{"formula": "orthorhombic Na4CuAgCl6", "sg": "#65", "xc": "HSE06 hybrid DFT", "remark": "doubtful: it includes the strain energy of another functional's geometry", "mixing enthalpy with respect to I4/mmm Na2AgCl3 and I4/mmm Na2CuCl3 [meV atom⁻¹]": 0.360}